1. aqueous oxidation of the Ge-H bond of Ge(SiH₃)₃-H (a SiGe cluster model) by H₂O₂ with HCl, 3 more explicit waters, c(etchant) = 1 mol/L, etchant preassembled, oxidation in one step: PBE0-D3(BJ)/SMD//B3LYP-D4 (remark: this method missed its lab check; the change with temperature is unreliable; ωB97M-V's barriers for Ge and SiGe are far above those from measured etch rates) log10 of the reaction rate per bond in 1/s from the Eyring equation at 80 °C with the preassociated etchant complex at 1 M -4.0
2. ZrSi₂ (zirconium disilicide) (space group Cmcm), vacancy-mediated Bi diffusion, replacing Si, paired with a vacancy on the Si sublattice, axis lengths c < a < b: RPBE on r2SCAN geometries (remark: not checked against measurements) solute–vacancy binding energy (positive = attractive) 0.42 eV
3. F/Au(100) with 17.8 F atoms nm⁻² adsorbed on the originally clean surface, periodic surface cell, 1.34 nm² in area: r2SCAN+rVV10 (remark: a rebuilt layer, which a real surface needn't reach; from a provisional projection) initial-state average ICOHP of the back bonds to Au left unbroken, for surface Au that gains 1 added F neighbors -0.69 eV, mean ICOHP of the intact Au–Au back bonds after modification, for surface Au bonded to 1 added F -0.74 eV
4. an extra Y atom in amorphous La2O3, charge +3, Fermi level at mid-gap, mean over cells' lowest sites: DD-PBE0 on r2SCAN geometries (remark: not checked against measurements; a learned potential made the glass; the glass settled further in some cells) solution energy relative to an isolated Y atom -11.35 eV
5. dissociation of adsorbed Si₂Cl₆ into adsorbed SiCl₂SiCl₃ and Cl on the I-covered, Si-terminated NbSi₂(10-12) surface (5.2 I nm⁻²), 1.53 nm² cell: rev-vdW-DF2 (remark: this method missed its lab check on clean surfaces' barriers; DFT didn't follow the whole path; it binds differently on the clean surface) ΔΔE_TS (covered − clean, each vs. gas phase) 0.80 eV
6. amorphous Ga-Zn oxide (Ga:Zn = 1:5), Zn atom (bonded to 4 O; 3.29 Å from the defect) at an O vacancy holding one H (charge -1; as H on metal; the missing O was bonded to 1 Ga and 2 Zn; nearest metals Ga at 1.5 Å, Zn at 1.5 Å, Zn at 1.9 Å, Zn at 3.1 Å and Zn at 3.2 Å): HSE06 on r2SCAN geometries (remark: such values missed their lab check; a learned potential made the glass; it may ionize in a larger cell; metals trap two of the electrons, and in HSE06 such forms are almost never as stable as charge +1) ⁶⁷Zn quadrupole coupling C_Q (eQV_zz/h) -23.6 MHz
7. perovskite CaTiO3 with 1 Na for Ca and 1 F for O in 8 formula units, lowest arrangement found, stress-free, space group Pm, pseudocubic axes a ≤ b ≤ c: PBEsol on r2SCAN+rVV10 geometries (remark: not checked against measurements) site-averaged aa component of the F Born effective charge tensor -1.13 e, site-averaged b-axis Born effective charge of fluorine -2.67 e, Born effective charge along c averaged over all F ions -1.10 e
8. RuTi (space group Pm3̄m), Na dissolved, rich limits from the elemental reference phases or the onset of spontaneous vacancy formation, neglecting secondary compound phases: RPBE on r2SCAN geometries (remark: the same calculation in r2SCAN missed its lab check; may not be converged with the cell's size; this route is in doubt) Ru-rich equilibrium activation enthalpy of diffusion via V_Ti, with its most stable site as the zero of energy 4.61 eV, equilibrium activation energy Q for diffusion via Ti vacancies in the Ti-rich limit, measured from its lowest-energy site 6.91 eV
9. aniline adsorbed on bare rutile GeO2(110), intact molecule, surface coverage 0.93 nm^-2: r2SCAN+rVV10 q_ads (Bader, net) 0.23 e, VL shift upon adsorption -1.24 eV
10. O-vacancy–F complex near the interface of SiO₂ on the basal polar faces of 4H-SiC, 2.6 Å deep in amorphous SiO₂ measured from interface 1, SiO₂ on the (0001) Si face of 4H-SiC: DFT-HSE06 (remark: one site in one model; not checked against measurements) binding energy (positive if bound) relative to interstitial F 3.2 Å into the amorphous SiO2 (Fermi level at the VBM of 4H-SiC) 4.64 eV, binding energy (positive if bound) relative to interstitial F 3.2 Å into the amorphous SiO2 (Fermi level at mid-gap of 4H-SiC) 2.95 eV
11. Ge(100)-(2×1), with one SH and one H on each dimer, and every SH on the same side of the row, etch step (*Ge)2(*GeH)Ge(SH) + HF(g) + HF(g) → (*Ge)2GeF(SH) + *GeH2 + HF(g) (HF breaking the Ge-Ge dimer bond, with a second HF as the proton's relay), at a site where one Ge atom starts bonded to S at 2.26, Ge at 2.45, Ge at 2.46, Ge at 2.50 Å, 1.28 nm² cell: RPBE//r2SCAN+rVV10 (remark: r2SCAN+rVV10 missed its lab check on barriers; the relay never takes the proton) intrinsic barrier from the adsorbed state 1.52 eV, transition-state energy relative to the separated reactants 1.29 eV, reverse activation barrier relative to the adsorbed products 1.22 eV
12. pristine Ta(110), C atom (in C4O4W; bonded to O and W) of the adsorbed product of the step W(CO)5* → W(CO)4* + CO* (earlier: W(CO)6 dissociates at its bond to CO), adsorbed at an areal density of 0.81/nm²: r2SCAN on r2SCAN+rVV10 geometries (remark: the product may have lower forms) net Bader charge of the carbon atom in the ground state 0.81 e, atoms-in-molecules (AIM) charge on C with the core vacancy present and its charge counted 0.16 e, Bader electron gain ΔN of the adsorbate in response to core ionization (overestimates the transferred charge) 0.98
13. reaction Mo(PF₃)₅* → Mo(PF₃)₄* + PF₃* on Mo/Si-terminated tetragonal MoSi₂(110): harmonic transition-state theory on rev-vdW-DF2 (remark: this method missed its lab check on barriers; only an estimate, as no saddle converged) log10 k_fwd (s⁻¹) at 200 °C 11.7, log10 k_fwd (s⁻¹) at 300 °C 11.8, log10 k_fwd (s⁻¹) at 400 °C 11.9, log10 of the backward rate constant in site⁻¹ s⁻¹ at 300 °C and unit coverages -7.8
14. clean AlN(101̄0) slab, surface Al atom (bonded to 3 N, and to C of the adsorbate; level with the adsorbate-free surface's top heavy atom) beside intact adsorbed CF2, adsorbed at an areal density of 1.08/nm²: r2SCAN ΔSCF on r2SCAN+rVV10 geometries (remark: its lab check passed, but had no case like this; at best metastable, as a reacted form is lower) aluminum 2p3/2 core-electron binding energy shift (ΔCEBE) from the same level in the substrate -0.02 eV, initial-state term of ΔE_B(Al 2p3/2) relative to the substrate line -0.13 eV, final-state (screening) contribution to the Al 2p3/2 binding energy shift from the substrate line 0.11 eV
15. Cu(CH₃C(O)CHC(CH₂)O)(ads) → Cu(ads) + CH₃C(O)CHC(CH₂)O(ads) on η2-CuAl(001) (mixed Al/Cu termination, cell axes ordered b < c < a): harmonic transition-state theory on rev-vdW-DF2 (remark: this method missed its lab check on barriers) log10 k_fwd (s⁻¹) at 200 °C 6.0, log10 k_fwd (s⁻¹) at 300 °C 7.2, log10 k_fwd (s⁻¹) at 400 °C 8.1, log10 of the backward rate constant in site⁻¹ s⁻¹ at 300 °C and unit coverages 6.1
16. SiH₃(NiPr₂) on unpassivated In₀.₅Ga₀.₅As(110), intact molecule, surface coverage 0.69 nm^-2: HSE06-D3//r2SCAN+rVV10 (remark: the same calculation in r2SCAN+rVV10 missed its lab check; the alloy is an ordered stand-in) adsorption energy, defined as E(adsorbate/surface) − E(surface) − E(free adsorbate) -1.00 eV
17. Si (silicon), Tc on a lattice site (Tc(Si)), total magnetization (μB): 1 for q = 0, 0 for q = -1: HISS ΔQ (0/-1) 0.63 amu^½ Å, maximum atomic displacement between charge states 0 and -1 0.04 Å
18. SiHCl₃ on amorphous Al₂O₃ (7.2 F per nm²), coverage 0.90 per nm², reacted: split into SiHCl2 (on O) and Cl (on Al), 1 Si-Cl bond opened: HSE06-D3//r2SCAN+rVV10 (remark: not checked against measurements; one small patch, and a learned potential made the glass; the surface is metastable, as it has a lower form; other products may be lower) reactive adsorption energy E_ads vs. gas-phase adsorbate (more negative = stronger binding) -1.44 eV
19. gas-phase dissociation Ru(vtms)(CO)3 → Ru(CO)3 + SiMe3(vinyl), vtms: vinyltrimethylsilane: r2SCAN-D4//ωB97X-D3(BJ) (remark: not checked against measurements) bond dissociation energy at 0 K 1.77 eV
20. amorphous oxide of In and Ga in the atomic ratio 2:1, O atom (bonded to 3 In at 2.03 to 2.11 Å), melt-quench model no. 4, without defects: DFT-r2SCAN (remark: such values missed their lab check; a learned potential made the glass) ¹⁷O quadrupole coupling constant (C_Q) 4.48 MHz, EFG asymmetry parameter η 0.28
21. amorphous oxide of Ga and Zn in the atomic ratio 1:2, O atom (neighbours Ga at 1.84 Å (which has 4 O), Ga at 1.88 Å (3 O), Ga at 1.92 Å (4 O); 3.19 Å from the defect) at an O vacancy holding one H (charge 0; as H on metal; the missing O was bonded to 1 Ga and 2 Zn; nearest metals Zn at 1.2 Å, Ga at 1.7 Å, Zn at 2.5 Å, Zn at 3.3 Å and Ga at 3.4 Å): HSE06 on r2SCAN geometries (remark: not checked against measurements; a learned potential made the glass; it may ionize in a larger cell; this form is never the stable one in HSE06) oxygen-17 isotropic hyperfine coupling (HFC) -33.8 MHz, smallest-magnitude ¹⁷O A-tensor principal component -25.9 MHz, intermediate-magnitude principal component of the oxygen-17 hyperfine interaction -26.3 MHz, largest-magnitude principal value of the ¹⁷O hyperfine tensor -49.4 MHz
22. clean GaN(101̄0) slab, surface Ga atom (bonded to 3 N, and to O of the adsorbate; 0.1 Å below the adsorbate-free surface's top heavy atom; one of 5 alike) beside reacted W(CO)6 (split into C6O5W (on Ga and N) and O (on Ga)), adsorbed at an areal density of 1.01/nm²: PBEsol ΔSCF on r2SCAN+rVV10 geometries (remark: its lab check passed, but had no case like this; other products may be lower) gallium 2p3/2 core-electron binding energy shift (ΔCEBE) from the same level in the substrate 0.47 eV
23. gaseous GaBr3(py), name: tribromo(pyridine)gallium: binary-encounter-Bethe (BEB) theory on G0W0 levels//ωB97X-D3(BJ) (remark: not checked against measurements) k_ion (Maxwellian electrons, k_BT = 2 eV) 9.8e-16 m³/s, k_ion (Maxwellian electrons, k_BT = 3 eV) 7.6e-15 m³/s, k_ion (Maxwellian electrons, k_BT = 5 eV) 4.6e-14 m³/s, k_ion (Maxwellian electrons, k_BT = 10 eV) 2.2e-13 m³/s
24. Ti₃SiC₂ (titanium silicocarbide) (space group P6₃/mmc), vacancy-mediated Fe diffusion, Si-site substitutional–vacancy pair, vacancy also on the Si site: PBEsol on r2SCAN geometries (remark: not checked against measurements; a lower path may be missing; activation energies built on it missed their lab check) E_m in the (001) plane 0.93 eV, energy of the highest solute–vacancy exchange transition state above the lowest-energy solute–vacancy pair 0.56 eV